DFT results

Q: What does r²SCAN give for ThCr2Si2-type PrCo2Si2 (I4/mmm)?
A: The real part of the dielectric constant at a wavelength of 633 nm is 2.1 and the ε″(633 nm) is 12.

Q: What does r²SCAN give for 189Os Mössbauer spectroscopy of Ba2OsH6 (Fm-3m)?
A: The Os IS (vs. 189Ir source) is 0.36 mm/s and the eQV_zz(Os) is 0.00 mm/s.

Task: estimate the r2SCAN+rVV10 result for Ba2Rh3AgBi4 (P-4m2).
Answer: Ba 5p electron count per atom (filled states) 6.0, centre of gravity of the occupied Ba 5p states with respect to the Fermi energy -13.57 eV, Rh 4d electron count per atom (filled states) 8.6, centre of gravity of the occupied Rh 4d states with respect to the Fermi energy -1.94 eV, Ag 4d electron count per atom (filled states) 9.8 and centre of gravity of the occupied Ag 4d states with respect to the Fermi energy -5.19 eV

Task: estimate the r2SCAN+rVV10 result for Ag5NpBr12 (P-1).
Answer: energy above the ground-state hull 5 meV/atom, cohesive energy E_c 2.84 eV per atom and crystallographic density D_x 5.63 g/cm³